Computed values

formula & case & theory & Ge-F distance at the transition state (a bond that the reaction forms) [Å] & Ge-H distance at the transition state (a bond that the reaction forms) [Å] & scissile F–H bond length in the transition structure [Å] & TS bond distance of the Ge–Ge bond cleaved in the reaction [Å] & TS imag. freq. (lower limit) [1/cm] \\
\hline
Ge(110) with a monolayer of F (one on each outermost Ge atom) & etch step (*Ge)GeF3 + HF(g) → *GeH + GeF4(g) (HF breaking the last Ge-Ge back bond; once the site has reacted with 2 F2), 1.36 nm² slab model & r2SCAN+rVV10 & 1.97 & 1.85 & 1.17 & 2.80 & 855 \\